| formula | symmetry | functional | remark | mixing energy relative to Nb3HfO8 and Ta3HfO8 in the Pmmm structure [meV atom⁻¹] |
|---|---|---|---|---|
| Hf1 Nb1 O8 Ta2 | Pmmm | SevenNet-0 (machine-learned potential) | doubtful: the cell and its end members may not have kept one structure | -16.40 |